First-principles data

Crystal	System	Functional	Remark	Result
bare Mo(110) slab	reaction EtI → C2H5* + I* (EtI = iodoethane), 1.12 nm² cell	r²SCAN+rVV10	not checked against measurements	ΔEr for forming the adsorbed products from the non-interacting reactants -3.74 eV
bare Co(0001) slab	reaction Mo(NMe2)4 → Mo(NMe2)3* + NMe2* (Mo(NMe2)4 = tetrakis(dimethylamido)molybdenum), 0.84 nm² cell	optB88-vdW//r²SCAN+rVV10	not checked against measurements	ΔEr for forming the adsorbed products from the non-interacting reactants -2.71 eV
SiO₂ (amorphous, 4.1 surface F per nm²)	reaction MoCl5 → MoCl4* + Cl* (opening one of the surface's Si-O bonds), 1.45 nm² cell	HSE06-D3(BJ)//r²SCAN+rVV10	not checked against measurements; one patch of a glass that a learned potential made; the slab has a lower form	ΔEr for forming the adsorbed products from the non-interacting reactants -0.70 eV
C₂H₅ + O → C₂H₄ + OH reaction with all species adsorbed on Cu(111)	-	RPBE//rev-vdW-DF2	not checked against measurements	ΔE_rxn (species adsorbed separately) -0.38 eV
Langmuir–Hinshelwood step HCl* + O* → OH* + Cl* on Al/Sc-terminated Al₃Sc(111)	-	r²SCAN+rVV10//rev-vdW-DF2	not checked against measurements	ΔE_rxn (species adsorbed separately) -0.75 eV
dissociation of adsorbed CH₄ into adsorbed CH₃ and H on Ir(111)	-	optB88-vdW//rev-vdW-DF2	not checked against measurements	ΔE_rxn (species adsorbed separately) -0.08 eV
reaction cyclo[C(CH3)(O)CHCHCHCH]* → (MeCp)* + O* on Ru(0001)	-	rev-vdW-DF2	not checked against measurements	ΔE_rxn (species adsorbed separately) -1.42 eV
H-covered Si(001)-2×1, with its top three layers of Ge	reaction H* + H* → H2(g) (recombinative desorption) with one atom from each of two neighbouring top atoms that aren't dimerised (GeH-H and GeH-H), 2.36 nm² cell	RPBE//r²SCAN+rVV10	not checked against measurements	reaction energy with products at infinite separation -0.36 eV; ΔE_rxn (adsorbed products, before desorption) -0.34 eV; desorption energy of the gaseous product -0.02 eV
hydroxylated monoclinic HfO₂(001) surface with a bridging OH density of 7.6 nm⁻²	reaction O-H* + Si2Cl6 → O-Si(SiCl3)Cl2* + HCl (first ligand exchange; SiCl3 = trichlorosilyl), 1.06 nm² cell	rev-vdW-DF2//r²SCAN+rVV10	not checked against measurements; other bonds change too	E(separated products) − E(separated reactants) -1.34 eV; reaction energy ΔE, separated reactants → adsorbed products (before desorption) -1.39 eV; desorption energy of the gaseous product 0.04 eV
Si(100)-(2×1) with two H per dimer, one on each dimer atom	reaction Si-H* + SiH3Cl → Si-Cl* + SiH4, 1.18 nm² cell	optB88-vdW//r²SCAN+rVV10	not checked against measurements	ΔEr for forming the adsorbed products from the non-interacting reactants -0.32 eV; E(separated products) − E(separated reactants) -0.12 eV; desorption energy of the gaseous by-product 0.20 eV
a-Al₂O₃ with a surface OH coverage of 7.2 per nm²	reaction O-H* + Mo(NMe2)4 → O-Mo(NMe2)3* + HNMe2 (Mo(NMe2)4 = tetrakis(dimethylamido)molybdenum) at a full inhibitor layer of bis(dimethylamino)dimethylsilane (bound by SiMe2(NMe2)2 + H* → SiC4H12N* + C2H7N; 1.8 per nm²), 1.11 nm² cell	HSE06-D3(BJ)//r²SCAN+rVV10	not checked against measurements; its electronic state is in doubt; one patch of a glass that a learned potential made; the slab has a lower form	ΔEr for forming the adsorbed products from the non-interacting reactants 0.08 eV
reaction Rh(EtCp)(cod)* + O* → Rh(cyclo[CH2CH2CHCHCH2CHCHCH])(EtCp)* + OH* on Rh(211)	cod: 1,5-cyclooctadiene	RPBE//rev-vdW-DF2	this method puts whole depositions too far uphill	ΔE_rxn (species adsorbed separately) -1.00 eV
silicon-rich amorphous SiN:H containing 13 at.% hydrogen (modeled as Si₅₂N₅₆H₁₆)	reaction Si-Si + H2O → Si-OH + H-Si of one molecule with one Si-Si bond, at one 2.58 Å bond picked as typical, with the attacked Si bonded to 3 N and 1 Si, and the leaving Si to 3 N and 1 Si at angles of 100°, 117° and 123° to the bond	r²SCAN on r²SCAN+rVV10 geometries	the same calculation in r2SCAN+rVV10 missed its lab check on reaction energies; the glass is a bond-switching model; other bonds change too	E(product) − E(empty glass) − E(free molecule) 0.42 eV
splitting of chemisorbed MoO₂I into adsorbed MoO₂ and an iodine adatom on Si-terminated MoSi₂(112) with the tetragonal structure	-	optB88-vdW//rev-vdW-DF2	this method puts whole depositions too far uphill; the surface itself rearranges	ΔE_rxn (species adsorbed separately) -0.09 eV
dissociation of adsorbed SiI₃ into SiI₂* and I* on Si-terminated NbSi₂(101̄2)	-	RPBE//rev-vdW-DF2	not checked against measurements; the surface itself rearranges	ΔE_rxn (species adsorbed separately) -0.54 eV
the reaction W(CH3)4* → W(CH3)3* + CH3* on Si-terminated tetragonal WSi2(112)	-	RPBE//rev-vdW-DF2	this method puts whole depositions too far uphill	ΔE_rxn (species adsorbed separately) -1.40 eV
the reaction CH3C* + O* → CH2C* + OH* on Ni(111)	-	RPBE//rev-vdW-DF2	not checked against measurements	ΔE_rxn (species adsorbed separately) 0.61 eV
bare W(110) slab	reaction MoCl5 → MoCl4* + Cl* at a full inhibitor layer of acetylacetone (enol) (bound by Hacac → C5H7O2* + ½ H2; 2.7 per nm²), less one molecule per cell,, 1.48 nm² cell	r²SCAN+rVV10	not checked against measurements; other bonds change too	ΔEr for forming the adsorbed products from the non-interacting reactants -6.63 eV
dissociation of surface-bound cyclo[CH(SiH)CHCHCHCH] into cyclo[CH(Si)CHCHCHCH]* and H* on TaSi₂(101̄2) terminated by Si	-	rev-vdW-DF2	not checked against measurements	ΔE_rxn (species adsorbed separately) -0.21 eV
dissociation of adsorbed SiI₃ into adsorbed SiI₂ and an adsorbed I atom on Si-terminated IrSi(011) (axes b < a < c)	-	RPBE//rev-vdW-DF2	not checked against measurements	ΔE_rxn (species adsorbed separately) -0.89 eV
non-crystalline Si₃N₄ with 4.3 surface NH₂ and 4.3 surface NH per square nanometer	reaction N-H* + AlMe2(OiPr) → N-AlMe2* + iPrOH (AlMe2(OiPr) = isopropoxodimethylaluminium), 1.16 nm² cell	rev-vdW-DF2//r²SCAN+rVV10	not checked against measurements; its edge-sharing tetrahedra may be unusually reactive; one patch of a glass that a learned potential made; the slab has a lower form	ΔEr for forming the adsorbed products from the non-interacting reactants -1.45 eV; E(separated products) − E(separated reactants) -0.60 eV; desorption energy of the gaseous by-product 0.84 eV
the reaction cyclo[CH(SiCl2)CHCHCHCH]* → (Cp)* + SiCl2* on Si-terminated ZrSi2(021) (axes c < a < b)	-	r²SCAN+rVV10//rev-vdW-DF2	not checked against measurements	ΔE_rxn (species adsorbed separately) -0.35 eV
dissociation of adsorbed SiH₃I into SiH₂I* and H* on Si-terminated NiSi₂(111)	-	rev-vdW-DF2	not checked against measurements	ΔE_rxn (species adsorbed separately) -0.81 eV
hydroxylated monoclinic ZrO2(-111), with 4.5 bridging OH per nm²	reaction OH* + CF3COOH → O2CCF3* + H2O (surface group's replacement), 1.33 nm² cell	rev-vdW-DF2//r²SCAN+rVV10	not checked against measurements; the product isn't quite the equation's	E(separated products) − E(separated reactants) -0.84 eV; reaction energy ΔE, separated reactants → adsorbed products (before desorption) -1.72 eV; desorption energy of the gaseous product 0.87 eV
reaction CH3NH2* → CH3* + NH2* on Si/Ti-terminated C54-TiSi2(131) (axes a < b < c)	-	r²SCAN+rVV10//rev-vdW-DF2	not checked against measurements	ΔE_rxn (species adsorbed separately) -0.47 eV
amorphous MoO₃ slab with a surface OH density of 4.1 per nm², modeling the native oxide on molybdenum	reaction O-H* + MoCl5 → O-MoCl4* + HCl at a full inhibitor layer of aniline (bound by aniline + OH* → C6H6N* + H2O; 2.7 per nm²), 1.46 nm² cell	optB88-vdW//r²SCAN+rVV10	not checked against measurements; a structure isn't fully relaxed; one patch of a glass that a learned potential made	ΔEr for forming the adsorbed products from the non-interacting reactants -1.20 eV
clean AlAs(110) surface	reaction N (adatom) + As (top layer) → N (top layer) + As (adatom) (an adatom's exchange into the top layer), 1.36 nm² cell	HSE06-D3(BJ)//r²SCAN+rVV10	not checked against measurements	reaction energy -1.07 eV; reaction energy for forming the product at the most favorable site found -1.34 eV
SiF₂CH₃* fragmentation step giving CH₃* + SiF₂* on a NiSi(111) slab with an Ni/Si mixed termination	-	rev-vdW-DF2	not checked against measurements	ΔE_rxn (species adsorbed separately) -0.38 eV
reaction Pt(MeCp)* + H* → Pt* + MeCpH* on Si-terminated PtSi(011) (axes b < a < c)	MeCpH: 1-methylcyclopentadiene	r²SCAN+rVV10//rev-vdW-DF2	this method puts whole depositions too far uphill	ΔE_rxn (species adsorbed separately) 0.27 eV
*CH₃N(CH₂)CH₂CHN(CH₃)CH₃ → *CH₃N(CH₂)CH₂CHN(CH₂)CH₃ + *H on the Co/Si-terminated CoSi(100) facet	-	optB88-vdW//rev-vdW-DF2	not checked against measurements	ΔE_rxn (species adsorbed separately) 0.49 eV
clean TiN(100)	reaction MoCl5 → MoCl4* + Cl* at a full inhibitor layer of 1-hexyne (bound by BuCCH → C6H9* + ½ H2; 5.6 per nm²), less one molecule per cell,, 1.78 nm² cell	optB88-vdW//r²SCAN+rVV10	not checked against measurements; other bonds change too; the inhibitors move aside, over an unknown barrier	ΔEr for forming the adsorbed products from the non-interacting reactants -3.73 eV
surface reaction Al(N(CH₃)₂)I2(ads) → AlI₂(ads) + N(CH₃)₂(ads) on Al-terminated γ-TiAl(110)	-	optB88-vdW//rev-vdW-DF2	this method puts whole depositions too far uphill	ΔE_rxn (species adsorbed separately) 0.28 eV